Computed values

* tetragonal SrCaSi₄ (100) (No. 119), d_slab = 10.8 Å: DFT (LDA) vacuum work function 3.1 eV
* rhombohedral Sc₂Pd₂Sn (0001) (No. 166), d_slab = 4.9 Å: DFT (LDA) (remark: doubtful: it includes the strain energy of another functional's geometry) surface energy per unit area 1.5 J m⁻²
* Cs2YbBr4 (I4/mmm): LAK (remark: 4f levels left out) calculated energy gap 4.9 eV
* CuC4N2H4Cl2, Hg substituting for Cu in a sheet, 1 in 4: DFT (r2SCAN) CBM depth below vacuum 4.8 eV
* PtTa2S6 (C2/m), Se substituting for S (site 2 of 3), 1 in 18: DFT (r2SCAN) (remark: doubtful: it includes the strain energy of another functional's geometry) substitutional energy 0.4 eV
* monoclinic Au₇Ag₅ (No. 12): DFT-PBEsol (remark: doubtful) density of states N(E) averaged over approximately E_F ± 0.4 eV 0.256 states/eV per atom
* rhombohedral Zr₂PS₂ (No. 166): HSE06+D3(BJ) density of states N(E) averaged over approximately E_F ± 0.4 eV 0.279 states/eV per atom
* tetragonal CsSrSb (No. 129): hybrid DFT (HSE06) elastic stiffness constant C33 25.38 GPa, elastic stiffness constant C44 4.51 GPa, ν_H 0.294, longitudinal sound velocity v_l (polycrystalline) 2.571 km s⁻¹, aggregate shear-wave velocity V_S 1.389 km s⁻¹, Debye temperature derived from elastic moduli 126.6 K
* orthorhombic V₂GaSi₃ (No. 43): DFT-PBEsol density of states N(E) averaged over approximately E_F ± 0.4 eV 0.454 states/eV per atom
* orthorhombic La₂Zn₂Al₃ (No. 63), Y_La (12-fold site), doped with 12.5% yttrium: hybrid DFT (HSE06) density of states N(E) averaged over approximately E_F ± 0.4 eV 0.381 states/eV per atom
* monoclinic Pt₇Ag₄ (No. 12): PET-MAD-S 1.6 (machine-learned potential) formation enthalpy 0.0 eV atom⁻¹
* trigonal Cu₂In₃ (No. 164), V_Cu⁰, supercell of 30 atoms, under indium-rich conditions: PET-MAD-S 1.6 (machine-learned potential) defect formation enthalpy ΔH_f -0.2 eV
* trigonal Hf₆CuAs₂ (No. 157), Hf_As⁰, supercell of 27 atoms: DFT (r2SCAN) density of states N(E) averaged over approximately E_F ± 0.4 eV 0.698 states/eV per atom
* tetragonal VMo₂ (001) (No. 139), d_slab = 9.2 Å: hybrid DFT (HSE06) density of states N(E) averaged over approximately E_F ± 0.2 eV 1.137 states/eV per atom
* Y8C3NSe4 (R-3m), Cl substituting for Se (site 1 of 2), 1 in 8: DFT (r2SCAN) substitutional energy 0.1 eV
* rhombohedral Sr₃Ni₃Ga₄ (11-20) (No. 160), d_slab = 15.4 Å: DFT (r2SCAN) calculated energy gap 0.0 eV